DFT results

r²SCAN+rVV10 run on Si(111), with one H on each top Si atom, after adsorbing 2.6 HF per nm², reaction HF(g) → HF(surface, split or whole), 1.15 nm² cell (remark: this method missed its lab check on metals; a rebuilt layer, which a real surface needn't reach) finished: mean reaction energy (from zero up to this coverage) = -1.14 eV, mean reaction energy (from 1.7 per nm² up to this coverage) = -1.60 eV
transition-state theory on HSE06-D3(BJ)//r²SCAN+rVV10 run on a-Ta2O5 with an OH site density of 4.7 sites/nm², tricarbonyl(trimethylenemethane)ruthenium adsorbed on a full inhibitor layer of acetic acid (bound by AcOH + OH* → C2H3O2* + H2O; 3.9 per nm²), less one molecule per cell,, 1.27 nm² cell, gas at 10 Pa (remark: not checked against measurements; one patch of a glass that a learned potential made; the slab has a lower form; with estimated vibrations) finished: log10 of the equilibrium fractional coverage by the intact molecule, ignoring reactions (250 °C) = -2.4
TASK on r²SCAN geometries run on ZnO (P63mc) with Si on 1.39% of the Zn sites (5.9×10²⁰ cm⁻³), periodic array of neutral dopants, at the undoped r2SCAN lattice, no spin-orbit coupling (remark: the same calculation in HSE06 missed its lab check) finished: optical effective mass along c (undoped host with as many electrons in rigid bands) = 0.447 m_e, optical effective mass perpendicular to c (undoped host with as many electrons in rigid bands) = 0.467 m_e
r²SCAN with semicore states run on amorphous indium gallium zinc oxide with an atomic ratio of In:Ga:Zn = 1:3:2, Ga atom (bonded to 5 O at 1.85 to 2.24 Å), defect-free, quenched sample 2 (remark: such values missed their lab check; a learned potential made the glass) finished: quadrupole coupling C_Q of ⁷¹Ga = -18.1 MHz
rev-vdW-DF2 run on SiClF2 adsorbed on Ru/Si-terminated CsCl-type RuSi(110) finished: net Bader charge on the adsorbate = -0.10 e, work function change on adsorption (one adsorbate per 0.97 nm²) = 0.50 eV, highest harmonic wavenumber of the adsorbate = 861 cm-1
HSE06 (partly with r²SCAN force constants) + T-matrix and Boltzmann transport run on rock-salt MgO, As_O, charge -1, no free-carrier scattering (remark: the same calculation in r2SCAN missed its lab check on dopants that give free carriers; the defect's scattering is probably a little low) finished: lattice thermal conductivity at 300 K (1e17 defects/cm³) = 54.8 W/(m K), lattice thermal conductivity at 300 K (1e18 defects/cm³) = 54.4 W/(m K), lattice thermal conductivity at 300 K (1e19 defects/cm³) = 50.9 W/(m K), lattice thermal conductivity at 300 K (1e20 defects/cm³) = 36.1 W/(m K), lattice thermal conductivity at 300 K (1e21 defects/cm³) = 16.5 W/(m K)
HSE06 on r²SCAN geometries run on amorphous InGaZnO4, O atom (bonded to 2 In and 1 Ga; to 3 In and 1 Ga without the defect; 3.64 Å from the defect) at interstitial H (charge -1; as a hydroxyl; nearest metals Ga at 2.4 Å, Zn at 2.7 Å, In at 2.7 Å, Ga at 2.9 Å and Ga at 3.0 Å) (remark: such values missed their lab check; a learned potential made the glass; metals trap two of the electrons, and in HSE06 such forms are almost never as stable as charge +1; includes a lasting rearrangement of the glass) finished: quadrupole coupling C_Q of ¹⁷O = 5.21 MHz
rev-vdW-DF2 run on N2H4 on Mo(110) with 7.1 preadsorbed F atoms per nm², 1.12 nm² cell (remark: the layer rearranges into a higher form than its reference, and a lower one may exist) finished: net Bader charge on the adsorbate = 0.19 e, work function change on adsorption = -1.14 eV, highest harmonic wavenumber of the adsorbate = 3375 cm-1
optB88-vdW//rev-vdW-DF2 run on the reaction CH3CH(CH3)OH* → CH3CH(CH2)OH* + H* on Rh(111) precovered with 9.9 CO per nm², 1.01 nm² cell (remark: the same calculation in rev-vdW-DF2 missed its lab check on clean surfaces' barriers; any barrier to entering the layer is left out) finished: energy of the transition state relative to the gas-phase reactant = 0.19 eV
ωB97X-D3(BJ) run on gaseous Ru(C2H4)(CO)3⁺, doublet, cation of: tricarbonyl(ethylene)ruthenium finished: lowest Hirshfeld spin population on one carbonyl ligand = 0.00, highest Hirshfeld spin population on one carbonyl ligand = 0.01
r²SCAN+rVV10 run on methylated a-SiO2 (SiOCH model) with 2.8 Si-CH3 and 1.4 OH per nm², benzaldehyde adsorbed, 1.45 nm² cell (remark: a lower, reacted state exists; one patch of a glass that a learned potential made; the slab may have a lower form) finished: shortest distance from the molecule's O to the surface's H = 1.79 Å, net Bader charge of the adsorbed molecule = 0.03 e
HSE06 on r²SCAN geometries run on Ga-Zn-O in the amorphous phase (Ga:Zn at. ratio 1:1), O atom (bonded to 1 Ga and 3 Zn; 1.96 Å from the defect) at an O vacancy (charge +2; the missing O was bonded to 1 Ga and 3 Zn; nearest metals Ga at 2.1 Å, Zn at 2.2 Å, Zn at 2.2 Å, Zn at 2.2 Å and Ga at 3.0 Å) (remark: such values missed their lab check; a learned potential made the glass; includes a lasting rearrangement of the glass) finished: quadrupole coupling C_Q of ¹⁷O = -3.88 MHz